Simulation summary

calcium tellurate (CaTeO4) [P2/c, no. 13]
functional: r2SCAN meta-GGA
average distance from the Te site to its 6 nearest neighbors: 1.954 Å

Sr2YAgTe4 [P2/m, no. 10]
functional: r2SCAN meta-GGA
average distance from the Te site to its 6 nearest neighbors: 3.220 Å